compound & space group & case & functional & aluminum-27 nuclear quadrupole coupling eQV_zz/h [MHz] & asymmetry parameter η & integrated spin magnetization in the atom's Voronoi volume [electrons] & l = 0 projected spin population in the atom's PAW sphere [electrons] & p contribution to the site's PAW-sphere spin magnetisation [electrons] & atomic d spin population ρ$_d$ (PAW sphere) [electrons] \\
\hline
α-alumina & - & gallium–carbon defect pair (Ga$_{\mathrm{Al}}$–C$_{\mathrm{Al}}$), charge +2, spin 1/2, about C1 symmetry, nucleus: Al with 6 O at 1.86 to 2.02 Å, 2.02 Å from the atom with the most spin & HSE06 & 4.55 & 0.39 & -0.005 & -0.001 & -0.003 & -0.001 \\
wurtzite aluminum nitride & P6$_3$mc & vanadium-for-aluminum substitution, charge -1, spin 3/2, about C1 symmetry, nucleus: Al with 4 N at 1.84 to 1.91 Å, 3.14 Å from the atom with the most spin & HSE06 & -4.79 & 0.60 & 0.011 & 0.002 & 0.003 & 0.002 \\